MACE-MPA-0 (machine-learned potential) run on Ga4Te2SeS (Pm) finished: lowest zone-centre optic mode frequency (negative when imaginary) = 51.55 cm⁻¹